With PET-MAD-S 1.6 (machine-learned potential), we obtain for tetragonal Y4Zr4PbSb3 (space group #107) an E_f of -0.87 eV atom⁻¹.
Calculations on rhombohedral PbZn4Se3Te2 (space group #160) with PET-MAD-S 1.6 (machine-learned potential) yield an E_f of -0.64 eV atom⁻¹.